{"compound": "a Ga vacancy with added H near the interface of amorphous Al2O3 on amorphous InGa3Zn2O8", "system": "2.2 Å into the amorphous InGa3Zn2O8 from interface 1", "method": "HISS", "remark": "one site in one model; includes a wider rearrangement of the stack; the same calculation in HSE06 missed its lab check", "transition level above valence band of amorphous InGa3Zn2O8 (+2/+1) [eV]": 1.57, "transition level above valence band of amorphous InGa3Zn2O8 (+1/0) [eV]": 1.96}